Computed values

r2SCAN+rVV10 predicts that AlClS in Pnma has a crystal density of 2.16 g/cm^3, a formation energy ΔE_cp relative to the most competing phases of 30 meV/atom and a cohesive energy of the solid of 4.21 eV per atom. Experiment gives AlClS (orthorhombic) a density of 1.87 g/cm³. r2SCAN+rVV10 gives TlTaCl6 in C2/c a crystal density of 4.81 g/cm^3, a formation energy ΔE_cp relative to the most competing phases of -53 meV/atom and a cohesive energy of the solid of 3.92 eV per atom. r2SCAN+rVV10 predicts that B19 AuCd in Pmma has a crystal density of 13.94 g/cm^3, a formation energy ΔE_cp relative to the most competing phases of -14 meV/atom, a cohesive energy of the solid of 2.79 eV per atom and a DOS(E_F) of 0.25 per eV per atom. As measured, AuCd (trigonal, P31m) has a density of 14.02 g/cm³ (298 K, X-ray density, X-ray diffraction). r2SCAN predicts that TaH2 (tantalum dihydride) in P-3m1 has a crystal density of 13.17 g/cm^3 and a DOS(E_F) of 0.21 per eV per atom. BEEF-vdW predicts that AlCaCu4 in Cmmm has a crystal density of 5.46 g/cm^3 and a DOS(E_F) of 0.49 per eV per atom. r2SCAN+rVV10 predicts that Ba2ORb in Cmme has a crystal density of 2.67 g/cm^3 and a cohesive energy of the solid of 3.42 eV per atom. r2SCAN gives HF in Cmc21 a crystal density of 1.90 g/cm^3, a formation energy ΔE_cp relative to the most competing phases of -557 meV/atom and a cohesive energy of the solid of 3.25 eV per atom. Measurements on it find a density of 1.663 g/cm³ (solid, solid state). r2SCAN predicts that GeIr3Mg2 in P63/mmc has a crystal density of 12.13 g/cm^3, a cohesive energy of the solid of 5.18 eV per atom and a DOS(E_F) of 0.672 per eV per atom. PBEsol predicts that BiBrCl5Li3 in P1 has a crystal density of 3.62 g/cm^3. r2SCAN gives Ca2KS12Sr2Ta3 in I-42d a crystal density of 3.50 g/cm^3, a formation energy ΔE_cp relative to the most competing phases of 59 meV/atom and a cohesive energy of the solid of 5.04 eV per atom. PBEsol predicts that H3PtY in Pm-3m has a crystal density of 9.49 g/cm^3 and a DOS(E_F) of 0.282 per eV per atom. r2SCAN+rVV10 gives Al3Co2Na5O10 in R-3m a crystal density of 4.25 g/cm^3, a formation energy ΔE_cp relative to the most competing phases of 3 meV/atom and a cohesive energy of the solid of 5.12 eV per atom. r2SCAN gives NbNi2P16Ti in P312 a crystal density of 4.10 g/cm^3, a cohesive energy of the solid of 4.10 eV per atom and a DOS(E_F) of 0.316 per eV per atom. r2SCAN gives F4PbRb2 in Pnma a crystal density of 5.12 g/cm^3, a formation energy ΔE_cp relative to the most competing phases of 54 meV/atom and a cohesive energy of the solid of 3.82 eV per atom. r2SCAN predicts that CdZn12 in I4/mmm has a crystal density of 7.49 g/cm^3, a formation energy ΔE_cp relative to the most competing phases of 68 meV/atom, a cohesive energy of the solid of 1.37 eV per atom and a DOS(E_F) of 0.29 per eV per atom. r2SCAN+rVV10 gives YAlTe in P4/nmm a crystal density of 5.14 g/cm^3, a formation energy ΔE_cp relative to the most competing phases of 288 meV/atom, a cohesive energy of the solid of 4.39 eV per atom and a DOS(E_F) of 0.45 per eV per atom. r2SCAN gives Ni3Ga2Ge in P6/mmm a crystal density of 7.75 g/cm^3, a formation energy ΔE_cp relative to the most competing phases of 40 meV/atom, a cohesive energy of the solid of 4.24 eV per atom and a DOS(E_F) of 0.53 per eV per atom. r2SCAN+rVV10 predicts that Mg7HgTa4O18 in P3 has a crystal density of 7.00 g/cm^3, a formation energy ΔE_cp relative to the most competing phases of 31 meV/atom and a cohesive energy of the solid of 6.21 eV per atom. PBEsol gives CsNaAc2O4 in P3m1 a crystal density of 7.10 g/cm^3. PBE predicts that HSnZr3 in Pm-3m has a crystal density of 7.23 g/cm^3, a formation energy ΔE_cp relative to the most competing phases of 21 meV/atom, a cohesive energy of the solid of 5.26 eV per atom and a DOS(E_F) of 1.34 per eV per atom. r2SCAN+rVV10 gives vacancy-ordered double perovskite Rb2HfBr6 in Fm-3m a crystal density of 4.66 g/cm^3, a formation energy ΔE_cp relative to the most competing phases of -83 meV/atom and a cohesive energy of the solid of 3.78 eV per atom. LDA gives PPdSb6 in R-3m a crystal density of 7.52 g/cm^3 and a DOS(E_F) of 0.46 per eV per atom. r2SCAN+rVV10 predicts that Rb2PdBr4 (rubidium tetrabromopalladate(II)) in P4/mmm has a crystal density of 3.94 g/cm^3, a formation energy ΔE_cp relative to the most competing phases of -3 meV/atom and a cohesive energy of the solid of 3.05 eV per atom. r2SCAN gives CH2N2 in Fdd2 a crystal density of 2.53 g/cm^3, a formation energy ΔE_cp relative to the most competing phases of 221 meV/atom and a cohesive energy of the solid of 4.35 eV per atom.